First-principles data

1. O_i point defect near the interface of a-HfO2 on a-InGa3Zn2O8, site in a-HfO2 at 0.7 Å from interface no. 1, bound to 1 O in the +2 state and to 2 Hf plus 2 Zn in the -2 state: HSE (remark: one site in one model; a metastable level; includes a wider rearrangement of the stack; this method missed its lab check; includes rebonding) vertical defect level above the valence band edge of amorphous InGa3Zn2O8, charge state -1 to -2 3.40 eV, E_rel (q: -1 → -2, after the vertical transition) 1.86 eV, 1D configuration coordinate offset ΔQ, charge states -1/-2 9.5 amu^½ Å